Simulation summary

1. Ca2LaAlO5 [P4mm]: PBEsol thermal pressure coefficient at 300 K (PBEsol) 5.90 MPa/K
2. CaNbN2 [R-3m]: PBEsol thermal pressure coefficient at 300 K (PBEsol) 6.35 MPa/K
3. ZnAl7 [Fm-3m]: PBEsol thermal pressure coefficient at 300 K (PBEsol) 5.20 MPa/K, PBEsol Bα² (α = mean linear CTE at 300 K) 36.2 J/(m³ K²)
4. CaDyReH6 [F-43m]: PBEsol thermal pressure coefficient at 300 K (PBEsol) 3.65 MPa/K
5. zincblende BeSe: PBEsol thermal pressure coefficient at 300 K (PBEsol) 1.67 MPa/K, magnitude of (∂P/∂T)_V at 300 K from PBEsol 1.67 MPa/K
6. Nb2BN [Cmcm]: PBEsol thermal pressure coefficient at 300 K (PBEsol) 5.18 MPa/K
7. Li2PrIBr2 [R3m]: PBEsol thermal pressure coefficient at 300 K (PBEsol) 3.33 MPa/K, adiabatic compression heating coefficient at 300 K calculated with PBEsol 17.3 K/GPa
8. Zr2PN [P63/mmc]: PBEsol thermal pressure coefficient at 300 K (PBEsol) 3.77 MPa/K
9. LaRu2P2 [I4/mmm]: PBEsol thermal pressure coefficient at 300 K (PBEsol) 1.83 MPa/K
10. TaSb [P-6m2]: PBEsol thermal pressure coefficient at 300 K (PBEsol) 2.71 MPa/K, PBEsol magnitude of the mean linear thermal expansivity at T = 300 K 6.7 10⁻⁶/K
11. K2LaBrF4 [P4/mmm]: PBEsol thermal pressure coefficient at 300 K (PBEsol) 2.79 MPa/K
12. LiZn3 [P6_3/mmc]: PBEsol thermal pressure coefficient at 300 K (PBEsol) 5.13 MPa/K, PBEsol Bα² (α = mean linear CTE at 300 K) 41.0 J/(m³ K²)
13. HoHg [Pm-3m]: PBEsol thermal pressure coefficient at 300 K (PBEsol) 2.94 MPa/K, magnitude of (∂P/∂T)_V at 300 K from PBEsol 2.94 MPa/K
14. ZrBeSi [P63/mmc]: PBEsol thermal pressure coefficient at 300 K (PBEsol) 3.05 MPa/K
15. LaRu2Si2 [I4/mmm]: PBEsol thermal pressure coefficient at 300 K (PBEsol) 2.68 MPa/K, PBEsol magnitude of the mean linear thermal expansivity at T = 300 K 6.9 10⁻⁶/K
16. double perovskite Ba2ZnWO6: PBEsol thermal pressure coefficient at 300 K (PBEsol) 4.88 MPa/K, PBEsol magnitude of the mean linear thermal expansivity at T = 300 K 11.7 10⁻⁶/K